CaMgZnAl (space group F-43m) (pressure: 6 GPa) was studied in PET-MAD-S 1.6 (machine-learned potential) (remark: without LO-TO splitting), where its highest phonon wavenumber at q = 0 (without LO–TO splitting) equals 293 1/cm.
Mg4SnS4Te (space group R3m) was studied in revTPSS (remark: doubtful: it includes the strain energy of another functional's geometry), where its E_form equals -1.18 eV per atom.
Within HSE06 hybrid DFT, D022 titanium trialuminide (space group I4/mmm) is found to have a DOS near E_F (about ±0.4 eV) of 0.346 states/eV per atom and a maximum phonon frequency at Γ (simulation cell) of 360.8 1/cm.
Within r2SCAN+rVV10+SOC, MoNbCu3Al3 (space group P4mm) is found to have a volume per atom of 14.1 Å3/atom.
Within SG4, NbCo4Al (space group F-43m) (remark: without LO-TO splitting) is found to have a highest phonon wavenumber at q = 0 (without LO–TO splitting) of 408 1/cm.
Within optB88-vdW, MoCo (space group P4/mmm) (remark: without LO-TO splitting) is found to have a highest phonon wavenumber at q = 0 (without LO–TO splitting) of 225 1/cm.
Within r2SCANh, Ca5VO6 (space group C2/m) (+2% uniaxial strain parallel to [010]) (remark: not the ground state) is found to have a net magnetic moment μ of 0.25 μB/atom.
ordered Mo0.5W1.5Nb (space group P4/mmm) was studied in HSE06 hybrid DFT, where its bulk modulus equals 273 GPa.
Within GGA-PBEsol, InAl5As4P2 (space group P3m1) is found to have a lowest ω_opt(Γ) (< 0 if imaginary) of 40.31 1/cm, an average κ_L at 300 K of 29.27 W/(m·K), a lattice contribution to the thermal conductivity normal to the c axis at 300 K of 34.92 W/(m·K) and an average lattice thermal conductivity of the isotopically pure crystal at 300 K of 29.30 W/(m·K).
Within HSE06 hybrid DFT, ZnCd4Se5 (space group I-4) is found to have a ρ_calc of 5.453 g/cm³, an average nearest-neighbor distance of 2.567 Å, a lattice constant a of 9.564 Å, a c-axis lattice parameter of 6.058 Å and a mean Zn-site bond distance (CN = 4) of 2.482 Å.
Mg2HfO4 (space group C2/m) (-1.5% (100) biaxial strain) was studied in SevenNet-l3i5 (machine-learned potential), where its strain energy per atom equals 4.451 meV per atom and its average in-plane normal stress (+ tensile, − compressive) equals -3.652 GPa.
SnBrI3 (space group P21) was studied in rVV10, where its lowest ω_opt(Γ) (< 0 if imaginary) equals 18.97 1/cm.
Mo3SSe4Te (space group Cm) was studied in PET-OMat-S+D3(BJ) (machine-learned potential), where its lowest ω_opt(Γ) (< 0 if imaginary) equals 86.42 1/cm.
SrO3 (space group Aea2) (pressure: 5 GPa) was studied in r2SCAN meta-GGA (remark: without LO-TO splitting), where its highest phonon wavenumber at q = 0 (without LO–TO splitting) equals 933 1/cm.
Cr3N (space group P6322) (-3% (0001) biaxial strain) was studied in HSE12s, where its DOS near E_F (about ±0.2 eV) equals 0.602 states/eV per atom, its strain energy per atom equals 30.55 meV per atom and its average in-plane normal stress (+ tensile, − compressive) equals -16.96 GPa.
Sr4PbS5 (space group I4/m) was studied in HSE06 hybrid DFT, where its calculated energy band gap equals 3.03 eV.
Al3PSb2 (space group I-4m2) (-4.5% (001) biaxial strain) was studied in B3PW91, where its calculated direct band gap equals 1.802 eV.
Ag3VSe4 (space group P-43m) was studied in r2SCAN meta-GGA, where its lowest ω_opt(Γ) (< 0 if imaginary) equals 32.75 1/cm, its average κ_L at 300 K equals 1.337 W/(m·K) and its average lattice thermal conductivity of the isotopically pure crystal at 300 K equals 1.339 W/(m·K).
Within DFT-LDA, BaSr2SnO (space group P4/mmm) is found to have a transverse sound velocity v_t of the polycrystalline aggregate of 2.554 km s⁻¹ and an elastic-constant Debye temperature T_D of 279.1 K.
RbK2P (space group Fm-3m) was studied in MACE-MPA-0 (machine-learned potential), where its longitudinal wave velocity of the polycrystalline aggregate equals 3.849 km s⁻¹, its transverse sound velocity v_t of the polycrystalline aggregate equals 1.970 km s⁻¹ and its elastic-constant Debye temperature T_D equals 208.7 K.
Within r2SCAN meta-GGA, B4Al2N3P3 (space group C222) is found to have a lowest ω_opt(Γ) (< 0 if imaginary) of 200.8 1/cm.
Within GAM, Pt2Mo-type VNi2 is found to have a DOS near E_F (about ±0.2 eV) of 0.961 states/eV per atom and an average v_F of 3.086 10⁵ m/s.
Pb2LaTaO6 (space group R-3) was studied in CAM-B3LYP, where its volume per atom equals 15.8 Å3/atom.
Within r2SCAN meta-GGA, AgLiHgSiTe4 (space group I-4) is found to have an E_form of -0.34 eV per atom.